DFT results

Formula; Space group; Functional; per cent change in a-axis length for a unit-cell volume change of 1 per cent; Axial strain εb (%) at a volume strain of 1%; Percent expansion of the c axis for 1% volume expansion
ordered Hf₀.₅Ti₀.₅O₂; P2/c; r2SCAN; 0.13; 0.75; 0.08